At the r²SCAN level, an In atom (with a share of the trapped electrons; neighbours O at 2.14, 2.21, 2.22 and 2.32 Å; nearest metal In at 2.85 Å; 2.85 Å from the defect) at interstitial H (charge -1; as a hydroxyl; nearest metals Zn at 2.5 Å, In at 2.6 Å, In at 2.9 Å, In at 2.9 Å and In at 3.0 Å) in In-Zn-O in the amorphous phase (In:Zn at. ratio 5:1) (remark: such values missed their lab check, which had only other elements; a learned potential made the glass; it may ionize in a larger cell; metals trap two of the electrons, and in HSE06 such forms are almost never as stable as charge +1) shows a quadrupole coupling constant C_Q of ¹¹⁵In of -194 MHz and a quadrupolar asymmetry of 0.60.

At the HSE06 on r2SCAN geometries level, an In atom (neighbours O at 2.14, 2.15, 2.16, 2.20, 2.45 and 2.51 Å; nearest metal In at 3.17 Å; 2.19 Å from the defect) at an O vacancy (charge +2; the missing O was bonded to 2 In, 1 Ga and 1 Zn; nearest metals Ga at 2.0 Å, In at 2.1 Å, Zn at 2.2 Å, In at 2.2 Å and In at 3.4 Å) in In-Ga-Zn oxide (amorphous, 3:2:1 metal atomic ratio) (remark: such values missed their lab check, which had only other elements; a learned potential made the glass) shows a quadrupole coupling constant C_Q of ¹¹⁵In of -193 MHz and a quadrupolar asymmetry of 0.86.

According to r²SCAN, an In atom (bonded to 5 O at 2.09 to 2.22 Å) in amorphous In-Zn oxide (In:Zn = 2:1) (defect-free, quenched sample 7) (remark: such values missed their lab check, which had only other elements; a learned potential made the glass; the sign means little, as η is near 1) has a quadrupole coupling constant C_Q of ¹¹⁵In of 158 MHz and a quadrupolar asymmetry of 0.98.

At the r²SCAN level, an In atom (bonded to 6 O; 3.59 Å from the defect) at an O vacancy with one H 3.2 Å away (charge -1; as H on metal; the missing O was bonded to 1 In and 2 Ga; the metals nearest to the vacant site are In at 1.7 Å, Ga at 1.7 Å, Ga at 2.2 Å, Ga at 2.6 Å and Ga at 3.5 Å) in amorphous In-Ga oxide (In:Ga = 1:1) (remark: such values missed their lab check, which had only other elements; a learned potential made the glass; metals trap two of the electrons, and in HSE06 such forms are almost never as stable as charge +1; includes a lasting rearrangement of the glass) shows a quadrupole coupling constant C_Q of ¹¹⁵In of -246 MHz and a quadrupolar asymmetry of 0.59.

At the HSE06 on r2SCAN geometries level, an In atom (bonded to 6 O; 2.76 Å from the defect) at interstitial H (charge +1; as a hydroxyl; nearest metals In at 2.5 Å, In at 2.5 Å, In at 2.8 Å, In at 3.0 Å and In at 3.1 Å) in In-Ga-O in the amorphous phase (In:Ga at. ratio 2:1) (remark: such values missed their lab check, which had only other elements; a learned potential made the glass; the sign means little, as η is near 1) shows a quadrupole coupling constant C_Q of ¹¹⁵In of 291 MHz.

According to HSE06 on r2SCAN geometries, an In atom (neighbours O at 2.07, 2.07, 2.22 and 2.33 Å; H at 1.89 Å; nearest metal Zn at 3.08 Å; 1.89 Å from the defect) at an O vacancy holding two H (charge 0; as two H on metals; the missing O was bonded to 2 In and 2 Zn; nearest metals Zn at 2.0 Å, In at 2.1 Å, Zn at 2.5 Å, In at 2.7 Å and In at 3.4 Å) in In-Zn-O in the amorphous phase (In:Zn at. ratio 1:1) (remark: such values missed their lab check, which had only other elements; a learned potential made the glass; the structure isn't a minimum in HSE06) has a quadrupole coupling constant C_Q of ¹¹⁵In of -300 MHz and a quadrupolar asymmetry of 0.68.

According to r²SCAN, an In atom (bonded to 4 O; to 5 O without the defect; 2.61 Å from the defect) at an O vacancy (charge 0; the missing O was bonded to 2 In and 1 Ga; nearest metals In at 1.7 Å, Ga at 1.8 Å, In at 2.6 Å, Zn at 3.7 Å and Ga at 3.8 Å) in amorphous In-Ga-Zn oxide (In:Ga:Zn = 10:1:1) (remark: such values missed their lab check, which had only other elements; a learned potential made the glass) has a quadrupole coupling constant C_Q of ¹¹⁵In of -310 MHz and a quadrupolar asymmetry of 0.76.

At the LAK on r2SCAN geometries level, an In atom (bonded to 6 O; to 5 O without the defect; 2.76 Å from the defect) at interstitial H (charge -1; as a hydroxyl; nearest metals In at 2.5 Å, In at 2.5 Å, In at 2.8 Å, In at 3.0 Å and In at 3.3 Å) in In-Ga-O in the amorphous phase (In:Ga at. ratio 3:1) (remark: such values missed their lab check, which had only other elements; a learned potential made the glass; it may ionize in a larger cell; metals trap two of the electrons, and in HSE06 such forms are almost never as stable as charge +1; includes a lasting rearrangement of the glass) shows a quadrupole coupling constant C_Q of ¹¹⁵In of -117 MHz.

At the HSE06 on r2SCAN geometries level, an In atom (bonded to 5 O; to 4 O without the defect; 3.72 Å from the defect) at an O vacancy (charge +2; the missing O was bonded to 2 In and 1 Ga; nearest metals In at 2.0 Å, Ga at 2.1 Å, In at 2.7 Å, Zn at 3.1 Å and Ga at 3.1 Å) in amorphous In-Ga-Zn oxide (In:Ga:Zn = 4:1:1) (remark: such values missed their lab check, which had only other elements; a learned potential made the glass) shows a quadrupole coupling constant C_Q of ¹¹⁵In of -253 MHz.

According to HSE06 on r2SCAN geometries, an In atom (with a share of the trapped electrons; neighbours O at 2.14, 2.31, 2.38, 2.38 and 2.39 Å; nearest metal Ga at 2.66 Å; 1.99 Å from the defect) at an O vacancy (charge 0; the missing O was bonded to 1 In and 2 Ga; nearest metals Ga at 1.4 Å, In at 2.0 Å, Ga at 2.7 Å, Ga at 2.9 Å and Ga at 3.3 Å) in In-Ga-O in the amorphous phase (In:Ga at. ratio 1:5) (remark: such values missed their lab check, which had only other elements; a learned potential made the glass) has a quadrupole coupling constant C_Q of ¹¹⁵In of -419 MHz and a quadrupolar asymmetry of 0.19.

At the r²SCAN level, an In atom (bonded to 6 O at 2.10 to 2.58 Å) in In-Ga-Zn oxide (amorphous, 2:1:3 metal atomic ratio) (quenched, defect-free, sample ID 6) (remark: such values missed their lab check, which had only other elements; a learned potential made the glass) shows a quadrupole coupling constant C_Q of ¹¹⁵In of 183 MHz and a quadrupolar asymmetry of 0.41.

At the HSE06 on r2SCAN geometries level, an In atom (bonded to 5 O; 3.38 Å from the defect) at an O vacancy with one H 2.5 Å away (charge -1; as H on metal; the missing O was bonded to 1 In and 3 Zn; the metals nearest to the vacant site are In at 1.6 Å, Zn at 1.8 Å, Zn at 1.8 Å, Zn at 2.1 Å and In at 3.4 Å) in In-Zn-O in the amorphous phase (In:Zn at. ratio 1:2) (remark: such values missed their lab check, which had only other elements; a learned potential made the glass; it may ionize in a larger cell; metals trap two of the electrons, and in HSE06 such forms are almost never as stable as charge +1) shows a quadrupole coupling constant C_Q of ¹¹⁵In of -280 MHz.

At the LAK on r2SCAN geometries level, an In atom (bonded to 6 O; 3.55 Å from the defect) at an O vacancy (charge +2; the missing O was bonded to 2 In and 1 Ga; nearest metals Ga at 2.2 Å, In at 2.5 Å, Ga at 2.5 Å, In at 2.9 Å and In at 3.5 Å) in In-Ga-O in the amorphous phase (In:Ga at. ratio 1:2) (remark: such values missed their lab check, which had only other elements; a learned potential made the glass) shows a quadrupole coupling constant C_Q of ¹¹⁵In of 169 MHz.

According to r²SCAN, an In atom (bonded to 6 O; 3.87 Å from the defect) at interstitial H (charge -1; as H on metal; nearest metals Ga at 1.6 Å, In at 2.0 Å, Zn at 3.0 Å, Ga at 3.1 Å and In at 3.5 Å) in In-Ga-Zn oxide (amorphous, 2:3:1 metal atomic ratio) (remark: such values missed their lab check, which had only other elements; a learned potential made the glass; usually not the lowest form at this charge; includes a lasting rearrangement of the glass; the sign means little, as η is near 1) has a quadrupole coupling constant C_Q of ¹¹⁵In of -129 MHz and a quadrupolar asymmetry of 0.98.